1. α-cristobalite SiO2(101) with a single-silanol density of 4.9 nm⁻², reaction Ga-O-H* + ZrCl4 → Ga-O-ZrCl3* + HCl (next cycle's ligand exchange; following O-H* + GaMe3 → O-GaMe2* + CH4 and then O-GaMe2* + H2O → O-GaMe(OH)* + CH4 and then O-GaMe(OH)* + H2O → O-Ga(OH)2* + CH4; the grafted Ga is bonded to one O and one OH of the surface), 1.63 nm² cell: r2SCAN+rVV10 (remark: not checked against measurements; the starting surface has a lower form) adsorption energy E_ads of the reactant (negative = exothermic) -1.76 eV, E(separated products) − E(separated reactants) -0.43 eV, E_rxn at the preferred site among those considered (non-interacting reactants to non-interacting products) -0.64 eV, ΔE (separated reactants → adsorbed products, before desorption) -0.77 eV, desorption energy of the gas-phase product 0.34 eV